Calculated properties

crystal, symmetry, system, theory, remark, electron affinity [eV], observed
half-Heusler GePtTi (1 1 0), -, 4.2 Å thick film, DFT-PBEsol, -, 4.25, -
tetradymite-type Sb₂SeTe₂, -, "2D form, 2-layer-thick film", DFT (LDA), -, 4.68, -
Mg₂N₄SiSn (1 0 0), "I4̄, No. 82", 4.7 Å thick film, DFT-PBEsol, -, 3.73, -
PtS₂Se₂Zr, "Pm, No. 6", "2D form, 2-layer-thick film", rev-vdW-DF2, doubtful, 5.61, -
BrClCuLi (112̄0), "P3m1, No. 156", 15.5 Å thick film, r2SCAN+D3(BJ), -, 2.86, -
SSe₇W₄, "R3m, No. 160", "2D form, 2-layer-thick film", DFT-r2SCAN, doubtful, 3.62, -
Ga2Al3P4As, Cm, "(010) surface, 3.9 Å film", HSE06@PBE, -, 3.47, -
Bi₂GeTe₄, "R3m, No. 160", "2D form, 1 layer thick", DFT (LDA), doubtful, 4.47, -
In2CS, R3m, "(11-20) surface, 3.8 Å film", DFT-PBEsol, -, 4.18, -
O₄SiSn (0 1 0), "Cmmm, No. 65", 9.6 Å thick film, DFT-r2SCAN, -, 5.23, -
Ga₄In₄S₃SeTe₄, -, 2D form, DFT-PBE, doubtful, 3.86, -
wurtzite AlSb (112̄0), -, 10.9 Å thick film, RPBE, -, 3.75, "AlSb (zincblende, F-43m): electron affinity 3.64 eV (300 K)"
open-framework Si (Si24), -, "(0 0 1) face, H-capped slab of thickness 19.1 Å", DFT-PBE, -, 3.87, -
BaFLiTe (1 0 0), "P4/nmm, No. 129", 4.5 Å thick film, PBE0@PBE, -, 2.05, -
BiScSe₂Te, "R3m, No. 160", "2D form, 1 layer thick", rVV10, doubtful, 5.00, -
ScInGaN3, P3m1, "(11-20) surface, 9.5 Å film", RPBE, -, 3.94, -